Simulation summary

DD-PBE0 on HSE06 geometries run on monoclinic hafnium(IV) oxide, La_Hf-La_Hf, charge -1, spin 1/2, about C1 symmetry, nucleus: Hf with 7 O at 2.06 to 2.20 Å, 2.16 Å from the atom with the most spin (remark: this charge is never the stable one) finished: Voronoi atomic spin population ρ = -0.015 electrons
DD-PBE0 on HSE06 geometries run on 3C-SiC (space group F-43m), Au on Si's site, 3C polytype, charge 0, spin 3/2, about Td symmetry, nucleus: Si with 4 C at 1.88 to 1.89 Å, 6.18 Å from the atom with the most spin, mean of 12 alike finished: Voronoi atomic spin population ρ = 0.004 electrons